| Compound | Symmetry | Case | Functional | Remark | Result |
|---|---|---|---|---|---|
| O6 Pt2 Ru1 | P3̄1m | - | r2SCAN+rVV10 | - | net magnetic moment μ 0.22 Bohr magnetons per atom |
| (100) Pd1 Ta1 surface | P4/nmm | 6.6 Å thin film | r2SCAN | - | WF 3.97 eV |
| Sc5PtIn4 | P4/mmm | (110) surface, 9.2 Å film | r2SCAN | - | density of electronic states g(E) within roughly 0.2 eV on either side of the Fermi level 0.635 states/eV per atom |
| Al4 Ni3 Ru2 Ti1 | - | (110) surface slab, ~8 Å thick, outermost Al replaced by Ag | r2SCAN | - | density of electronic states g(E) within roughly 0.2 eV on either side of the Fermi level 0.630 states/eV per atom |
| Cr2 In3 O12 Sc1 | Amm2 | - | PET-MAD-S 1.6 (machine-learned potential) | - | modulus of rigidity (Hill average) 50.89 GPa; polycrystalline Young's modulus (Hill) 137.3 GPa; frequency of the highest optical mode at Γ in the computed cell 976.7 1/cm; mixing energy relative to In₂CrO₆ and Sc₂CrO₆ in the I4̄2m structure 6.342 meV/atom; Voigt-Reuss-Hill Poisson ratio ν_VRH 0.349; longitudinal sound velocity v_l (polycrystalline) 6.474 km/s |
| Ga1 N4 Sc2 Y1 | Pm | neutral vacant N site (next to 1 Ga, 1 Sc and 2 Y), 32 atoms per supercell, pure elements as reference | rev-vdW-DF2 | doubtful: it includes the strain energy of another functional's geometry | ΔE_f 3.41 eV |
| As4 Ga7 P2 Sb1 | Cm | neutral As antisite on the Ga site (site 2 of 7), 42 atoms per supercell, pure elements as reference | MACE-MPA-0 (machine-learned potential) | - | ΔE_f 1.46 eV |
| O6 Sc2 Ti1 V1 | R3 | neutral vacant vanadium site, 40 atoms per supercell, pure elements as reference | LDA | not the ground state; doubtful: it includes the strain energy of another functional's geometry | ΔE_f 1.18 eV |